r2SCAN ΔSCF on r2SCAN+rVV10 geometries gives a surface F atom (bonded to Al, and to Al of the adsorbate; 0.4 Å above the adsorbate-free surface's top heavy atom) beside intact adsorbed AlEt3 on amorphous Al2O3 with 7.2 F per nm² (coverage 0.90 per nm²) (remark: its lab check passed, but had no case like this; one small patch, and a learned potential made the glass; the surface is metastable, as it has a lower form; partly dissociated, with a bond stretched by over 18%; a bond of the surface opens) a F 1s binding energy (referenced to the vacuum level of the adsorbate-free surface, calibrated to one measured line) of 693.71 eV.